First-principles data

Compound & System & Method & Remark & Stable defect charge at E$_{F}$ − E$_{V}$ = 0, with E$_{V}$ that of a-InGa$_{3}$Zn$_{2}$O$_{8}$ [e] & Equilibrium defect charge in the n-type limit, E$_{F}$ = E$_{C}$ of amorphous InGa$_{3}$Zn$_{2}$O$_{8}$ [e] \\
\hline
an O vacancy near the interface of amorphous HfO2 on amorphous InGa3Zn2O8 & 5.5 Å into the amorphous HfO2 from interface 2, at a site bonded to 4 Hf & HISS & one site in one model; shallow levels aren't counted; a nearby site is lower; a lower state of another sort isn't counted; a lower structure may be missing & 2 & 1 \\
a Ga vacancy near the interface of amorphous Al2O3 on amorphous InGa3Zn2O8 & 2.2 Å into the amorphous InGa3Zn2O8 from interface 1 & r2SCAN & one site in one model; shallow levels aren't counted; the defect moves or rebonds away from this site; includes a wider rearrangement of the stack & 1 & -3 \\